With DFT (r2SCAN), we obtain for interstitial phosphorus (P_i) in monoclinic YAl3N4 (Cm, monoclinic) (atomically ordered alloy) (remark: this charge state isn't settled) a shortest P–N bond length, q = 0 of 1.68 Å and a shortest P–N bond length, q = -1 of 1.67 Å.